DFT results

vacancy-ordered double perovskite Rb2PtBr6 (space group Fm-3m) by DD-r2SCANH → theoretical minimum vertical band gap 3.366 eV
PbSnSSe (space group No. 166) by PET-MAD-S 1.6 (machine-learned potential) → B0 51 GPa
Ba2Tl2O5 (space group No. 46), biaxially strained by -1.2% in the (001) plane by PET-MAD-S 1.6 (machine-learned potential) → lowest ω_opt(Γ) (< 0 if imaginary) 56.57 1/cm
Sb2Se2Te (space group No. 166) by DFT (LDA) (remark: without LO-TO splitting) → highest phonon wavenumber at q = 0 (without LO–TO splitting) 191 1/cm
InSbS4 (space group P2/m), -1% uniaxial strain along [010] by r2SCAN+D3(BJ) (remark: without LO-TO splitting) → highest phonon wavenumber at q = 0 (without LO–TO splitting) 347 1/cm
Mg2PbSiSb4 (space group No. 82) by HSE12 → theoretical energy gap 0.9 eV
Na2CdZrO4 (space group I-4) by DD-r2SCANH → theoretical minimum vertical band gap 6.154 eV
TlGa3Al2P6 (space group P3m1) by DFT-PBEsol (remark: without LO-TO splitting) → highest phonon wavenumber at q = 0 (without LO–TO splitting) 450 1/cm